With DFT-PBEsol, we obtain for Ti2VNi3 (#166) a DOS near EF (about ±0.2 eV) of 1.339 states/eV per atom.